TiMo (space group Cmm2) by mBEEF -> density of states within about 0.2 eV of the Fermi level 1.279 states/eV per atom
SrTe (space group P6$_{3}$/mmc), under an applied pressure of 1.5 GPa by HSE06 (remark: without LO-TO splitting) -> highest zone-center phonon frequency 171 cm-1
Cd3HgZn2Te6 (space group Cm) by r2SCAN -> volume 32.9 Å³/atom
Hf$_{2}$ZrS$_{2}$Te$_{2}$Se$_{2}$ (space group C2/m) by rVV10 -> volume 26.8 Å³/atom